compound & system & theory & remark & result \\
\hline
Sn substituting for Ru at the Σ3 (112)[1-10] symmetric tilt grain boundary in RuAl with the CsCl structure & Ru substitutional site, 1.3 Å off the boundary plane, 1 solute/0.87 nm² & DFT (r2SCAN) & not checked against measurements; the host has moments that may be an artifact & segregation energy from a substitutional site in bulk RuAl (negative if bound) -0.50 eV \\
Al-site Co at the commensurate RuAl(110)/3C-SiC(111) heterointerface, Si-terminated on the SiC side & one solute per 1.64 nm² of interface, lattice-matched at 13:20 surface cells with a 16.1° twist, mismatch strain of 0.8% and -1.3% taken up by SiC & DFT (r2SCAN) & not checked against measurements; an idealized interface, with no sites tried inside the SiC & segregation energy from a substitutional site in bulk RuAl (negative if bound) (most stable site) -0.56 eV \\
Mn replacing Al at the coincidence interface between RuAl(110) and Ti(0001) & solute substituted into the most open Al site, one per 1.26 nm², 10:18 surface cells matched, rotation angle 5.3°, Ti strains -2.2% and -4.2% & DFT (r2SCAN) & not checked against measurements; an idealized interface, with no sites tried inside the Ti; a lower structure may exist; a lower, rearranged form isn't counted & segregation energy from a substitutional site in bulk RuAl (negative if bound) 0.16 eV \\
Ni on the Al site at the metastable RuAl(110)‖O-terminated α-quartz SiO2(0001) coincidence interface & one solute per 1.26 nm² of interface, lattice-matched at 10:6 surface cells with a 0° twist, mismatch strain of 1.1% and -1% taken up by SiO2 & DFT (r2SCAN) & not checked against measurements; an idealized interface, with no sites tried inside the SiO2; the partner has distorted; the clean interface may be only metastable; the host has moments that may be an artifact; the interface was relaxed in a higher electronic state & segregation energy from a substitutional site in bulk RuAl (negative if bound) (most stable site) -0.28 eV \\